Simulation summary

Calculations on NpAc3Na4S8 in R-3m with r2SCAN+rVV10 yield a number of 6d electrons per actinium atom in filled states of 1.8, a number of 5f electrons per actinium atom in filled states of 0.5, a DOS-weighted average of E − E_VBM over occupied Ac 5f states of -2.99 eV, a number of 6d electrons per neptunium atom in filled states of 1.9, a number of 5f electrons per neptunium atom in filled states of 4.2 and a DOS-weighted average of E − E_VBM over occupied Np 5f states of -0.31 eV.